Task: estimate the r2SCAN+rVV10 result for LiSr3Rh (P63/mmc).
Answer: volume 38.4 Å³/atom

Q: What does r2SCAN+rVV10 give for Cs2HgTe (Fm-3m)?
A: The volume is 43.4 Å³/atom.

Task: estimate the r2SCAN+U+rVV10 result for LiCd9Ti4Cl26 (R3) (remark: the magnetic order is undecided).
Answer: largest atomic moment 1.60 μB, magnetisation 0.05 T, size of the spin polarisation at Fermi level 27 % and lead of parallel spins over the best other order -2 meV per magnetic atom

Q: What does hybrid DFT (HSE06) give for Cl1 Na3 P2 S6 (P1)?
A: The calculated band gap is 3.56 eV.